Computed values

aqueous species Cu(NO₃)₃(H₂O)₂⁻, square pyramidal, doublet, ligand bound by 3 O; ligand, in any protonation state: nitrate
functional: ωB97M-V/SMD//B3LYP-D4 with no outer waters
lowest Wiberg bond order from Cu to the ligand's O: 0.19
highest Wiberg bond order from Cu to the ligand's O: 0.21
lowest Wiberg bond order from Cu to water: 0.07
highest Wiberg bond order from Cu to water: 0.20